Calculations on the reaction MoO2Br* + H2 → MoHO2* + HBr on methyl-functionalized amorphous SiO2 representing SiOCH (Si-CH3 density 2.8 nm⁻², OH density 1.4 nm⁻²) after the surface reaction O-H* + MoO2Br2 → O-MoO2Br* + HBr (A = 1.45 nm², P = 10 Pa) with transition-state theory on ωB97M-V//r²SCAN+rVV10 (remark: not checked against measurements; one patch of a glass that a learned potential made; the slab may have a lower form) yield an Arrhenius activation energy for reaction from the adsorbed state (250 °C) of 1.51 eV, a lg(k/s⁻¹) for the reaction starting from the adsorbed state, 250 °C of -4.8, a log10 of the rate constant of the reverse reaction in s⁻¹ at 250 °C of 7.0, an Arrhenius activation energy for product desorption into the gas phase at 250 °C of 0.25 eV, a common logarithm of k_des in s⁻¹ for the volatile product at 250 °C of 12.1 and a log10 of the reactive sticking probability at 250 °C of -17.3.